DFT results

PBE0 run on spinel ZnCr₂O₄ (remark: not the ground state) finished: calculated widest band gap in the vicinity of the Fermi level = 4.943 eV, calculated electronic gap between occupied and empty levels = 4.943 eV, largest local magnetic moment (spin contribution) = 2.911 Bohr magnetons
PET-OMat-S (machine-learned potential) run on alpha-Fe(001) surface, thickness t = 21.3 Å finished: surface energy per unit area = 2.7 J/m^2 [expt.: Fe (Im-3m): mean surface energy 1.95 J/m²]